[r²SCAN] Mg2HfO4 (C2/m): smallest first-neighbour distance of magnesium = 1.956 Å, longest Mg–X distance (X = first-shell neighbor) = 2.022 Å
[PBEsol] Mg2ScPd2 (C2/m): smallest first-neighbour distance of magnesium = 2.720 Å, longest Mg–X distance (X = first-shell neighbor) = 3.376 Å
[r²SCAN] CaMg3Se4 (Cm): smallest first-neighbour distance of magnesium = 2.540 Å, longest Mg–X distance (X = first-shell neighbor) = 2.659 Å
[r²SCAN] KMgCuSe2 (P2/c): smallest first-neighbour distance of magnesium = 2.608 Å, longest Mg–X distance (X = first-shell neighbor) = 2.614 Å